Simulation summary

formula; functional; remark; Φ_m,vac (separated metal slab) [eV]; unrelaxed interfacial separation energy per unit area [J/m²]
Rh3Cr deposited on a-ZrO2; r2SCAN meta-GGA; a learned potential made the glass; 4.60; 2.00
Zr3Hf deposited on a-Al2O3; r2SCAN meta-GGA; a learned potential made the glass; 3.40; 3.56
Mo3Y deposited on a-ZrO2; r2SCAN meta-GGA; a learned potential made the glass; 3.19; 3.64
CoHf deposited on a-HfO2; r2SCAN meta-GGA; a learned potential made the glass; 3.60; 3.55
AlPd deposited on a-HfO2; r2SCAN meta-GGA; a learned potential made the glass; 4.35; 1.75
CuMo deposited on a-ZrO2; r2SCAN meta-GGA; a learned potential made the glass; 4.11; 1.75
Hf3Au deposited on a-HfO2; r2SCAN meta-GGA; a learned potential made the glass; 3.59; 3.54
calcium monosilicide deposited on a-ZrO2; r2SCAN meta-GGA; a learned potential made the glass; 2.79; 2.61
Au3Nb on amorphous HfO2; r2SCAN meta-GGA; a learned potential made the glass; 4.68; 0.827
TaTl deposited on a-HfO2; r2SCAN meta-GGA; a learned potential made the glass; 3.81; 0.622
PbW on amorphous HfO2; r2SCAN meta-GGA; a learned potential made the glass; 3.99; 0.340
Ta3Ru deposited on a-HfSiO4; r2SCAN meta-GGA; a learned potential made the glass; 3.96; 2.16